Simulation summary

When the (001) surface of Ba2GeO4 [I4/mmm, No. 139] (6.5 Å thin film) is calculated with DFT-LDA, the electron affinity is 1.3 eV.
When the (110) surface of Al2Se3 (aluminum selenide) [Imm2, No. 44] (10.9 Å thin film) is calculated with HSE03, the electron affinity is 3.9 eV.
When the (010) surface of In5P4Sb [Imm2, No. 44] (10.6 Å thin film) is calculated with HSE06 hybrid DFT, the electron affinity is 3.9 eV.
When the (010) surface of BaS3 (barium sulfide) [Aea2, No. 41] (8.6 Å thin film) is calculated with r²SCAN+D4, the electron affinity is 3.1 eV.
When the (10-10) surface of Sr2NH [R-3m, No. 166] (5.4 Å thin film) is calculated with GGA-PBEsol, the electron affinity is 2.1 eV.
We ran r2SCAN meta-GGA on the (11-20) surface of SrPdF6 (strontium palladium fluoride) [R-3m, No. 166] (7.3 Å thin film) and found that its electron affinity is 6.5 eV.
We ran HISS on the (100) surface of YMoO3 [Pnma] (11.8 Å film) (remark: not the ground state) and found that its electron affinity is 2.3 eV.
We ran vdW-DF2 on the (100) surface of GaZn2PN4 [I-4, No. 82] (6.7 Å thin film) (remark: doubtful: the cell's symmetry or starting geometry may have kept it from a lower structure) and found that its electron affinity is 6.3 eV.
When the (010) surface of KNaTl2O2 (potassium sodium thallium oxide) [Cm, No. 8] (7.1 Å thin film) is calculated with r²SCAN+D3(BJ)-ATM, the electron affinity is 2.1 eV.
When the (010) surface of HgZnSe2 (mercury zinc selenide) [Cm, No. 8] (8.3 Å thin film) is calculated with GGA-PBEsol, the electron affinity is 4.5 eV.
When a film, in (100) orientation, of BeZn2Te3 (beryllium zinc telluride) (~8 Å slab cut parallel to {110} of the cubic parent structure, with Se occupying the outermost Te sites) is calculated with HSE06 hybrid DFT, the electron affinity is 3.3 eV.
When the (001) surface of Li3Ba2NbN4 (lithium barium niobium nitride) [C2/c, No. 15] (14.3 Å thin film) is calculated with HISS+SOC, the electron affinity is 1.0 eV.
We ran mBEEF on the (10-10) surface of B8 BaO (13.0 Å thin film) and found that its electron affinity is 0.8 eV. In the lab, BaO (Fm-3m) shows an electron affinity of 1 eV (single crystal, approximate value, optical).
We ran vdW-DF on the (010) surface of Mg5SSe4 [Immm, No. 71] (5.4 Å thin film) and found that its electron affinity is 2.8 eV.
When the (010) surface of BaAgBiS3 (barium silver bismuth sulfide) [P21/m, No. 11] (8.2 Å thin film) is calculated with HSE06 hybrid DFT, the electron affinity is 2.8 eV.
When the (11-20) surface of KPbP [P63mc] (6.2 Å film) is calculated with r2SCAN meta-GGA, the electron affinity is 3.0 eV.